Computed values

* Ti substituting for Ir at the Σ5 (310)[001] symmetric tilt grain boundary in CsCl-type IrAl, one solute atom per 0.85 nm²: r2SCAN meta-GGA (remark: not checked against measurements) lowest segregation energy, referenced to a substitutional site in bulk IrAl (negative values favour segregation) -1.32 eV